Calculated properties

crystal	space group	theory	volume [Å³/atom]
FrAu₂As	Cmcm	r2SCAN+rVV10	32.9
La3Au9Sn2	Immm	r²SCAN	22.6
Ba₂Fe₃HP₆O₂₂	P1̄	r2SCAN+U	12.8
Na₉LaSi₄S₁₂	C2	r²SCAN	22.0
Sb2AsSe2	C2/m	r2SCAN+rVV10	26.6
CrTcF₆	C2/m	r2SCAN+U	13.2
K2RuONI5	Pnma	r2SCAN+rVV10	32.6
Mg2MnIrO6	R3	r2SCAN+U	10.1
CrMnIr₂	Pmm2	r²SCAN	13.7
Hf3Mn	Immm	r²SCAN	19.0
Y₈GaGe₅	I4̄	r²SCAN	24.8
TlMn(SO4)2	P-1	r2SCAN+U	14.0
Hg₂In₂ThI₆	C2/m	r2SCAN+rVV10	43.1
MgNb2Rh3Bi3	Cc	r²SCAN	20.9
NaSrFe₄As₄	Cmmm	r²SCAN	19.6
Zr3CoIr2Al3	P-62m	r²SCAN	16.8